Simulation summary

Formula & Case & Theory & Remark & Quadrupole coupling C_Q of ¹⁷O [MHz] & Field-gradient asymmetry η \\
\hline
amorphous InGaZnO4 & O atom (bonded to 2 In, 1 Ga and 1 Zn; 3.19 Å from the defect) at an O vacancy (charge 0; the missing O was bonded to 2 Ga and 1 Zn; nearest metals Ga at 1.3 Å, Zn at 1.9 Å, Ga at 2.5 Å, Ga at 3.1 Å and Zn at 3.4 Å) & DFT (r2SCAN) & such values missed their lab check; a learned potential made the glass & 2.09 & 0.74 \\